Simulation summary

CuLaO$_3$ (space group Ama2), point defect $\mathrm{Zr_{La}}$, 1 in every 8 substituted | HSE | substitution energy -0.53 eV
(010)-oriented Ru$_2$MoZr$_3$Si$_3$ surface (space group Amm2), 17.7 Å thick film | r²SCAN | density of states within about 0.2 eV of the Fermi level 0.483 states/eV per atom
ordered AlP$_{0.5}$As$_{0.5}$ (space group C2/m) | MVS | density of states within about 0.4 eV of the Fermi level 0.137 states/eV per atom
ZnCa (space group R$\bar{3}$m), point defect $\mathrm{Li_{Zn}}$, 1 in every 14 substituted | HSE | density of states within about 0.4 eV of the Fermi level 0.637 states/eV per atom
tetragonal LaVO4 (space group I41/amd), Zn substituting for V, 1 in 6 | GGA-PBEsol | net spin moment of the cell 3 μB | largest spin moment on one atom 0.527 μB
Ga2TeS (space group P63mc) | PET-OMat-S+D3(BJ) (machine-learned potential) | bulk modulus 30 GPa
(10$\bar{1}$0)-oriented Al$_3$RhNb$_2$ surface (space group P6$_3$/mmc), 4.5 Å thick film | r²SCAN+SOC | surface energy 2.13 J/m2
(11$\bar{2}$0)-oriented hexagonal C40 TiSi$_2$ surface, 3.9 Å thick film | PET-OMat-S (machine-learned potential) | surface energy 1.67 J/m2
Mg3Y3RhAgAu (space group P-6) | r²SCAN | volume 22.3 Å³/atom
LaInO3 (space group P21/m), neutral La vacancy, 30-atom cell | GGA-PBEsol | calculated widest gap near the Fermi level 2.271 eV | calculated gap between filled and empty levels 0.000 eV
YFeF6 (space group Fm-3m) | GGA-PBEsol | shear modulus (Hill average) 36.50 GPa | Young's modulus (Hill average) 96.49 GPa | elastic constant C11 227.2 GPa | elastic constant C12 21.65 GPa | elastic constant C44 15.05 GPa | largest spin moment on one atom 4.074 μB
TiZnBi, (001) film, about 14 Å thick ({001} on the underlying tetragonal axes), with Sb for the outermost Bi | HSE | calculated band gap 0.00 eV
(010)-oriented ordered Ta$_{0.5}$Nb$_{0.5}$Ge$_2$ surface (space group C2/m), 10.1 Å thick film | r²SCAN | work function 4.52 eV
(100)-oriented Al$_2$BP$_2$As surface (space group I$\bar{4}$m2), 9.1 Å thick film | HSE | ionization potential 5.38 eV
ZrS2Br2, sheet | r²SCAN | ionization potential 6.44 eV
AlAg$_2$Pd$_2$ (space group I4/mmm), neutral point defect $\mathrm{Va_{Ag}}$, pure-element reservoirs, 25-atom supercell | r²SCAN | formation energy 0.97 eV